Task: estimate the r²SCAN+rVV10 result for monoclinic CrPd₂Se₆ (No. 12).
Answer: average Bader volume per Pd atom 15.4 Å3, average Bader volume per Cr atom 10.5 Å3 and average Bader volume per Se atom 25.3 Å3

Q: What does r²SCAN give for monoclinic O₁₂Te₃W (No. 3)?
A: The computed direct gap E_g^dir is 2.52 eV and the computed SOC-corrected band gap is 2.48 eV.

Q: What does r²SCAN give for cubic K₂PRb (No. 225)?
A: The non-SOC r2SCAN band gap is 1.64 eV.

Task: estimate the r²SCAN result for tetragonal CoPdZn₂ (No. 123).
Answer: ρλ along the worst axis 12.5 ×10⁻¹⁶ Ω m² and degree of spin polarization of the current 57 %